Simulation summary

[revPBE] WV2S6, freestanding sheet: electronic DOS in a window of about ±0.2 eV centered on the Fermi energy = 0.478 states/eV per atom, near-EF spin polarization = 8.45 %, largest atomic spin magnetic moment = 0.489 μB
[rev-vdW-DF2] BN [P-6m2, no. 187], -3% axial strain in the [11-20] direction: ΔE vs. the undeformed cell = 22.22 meV per atom, applied uniaxial stress (σ > 0 for tension) = -27.14 GPa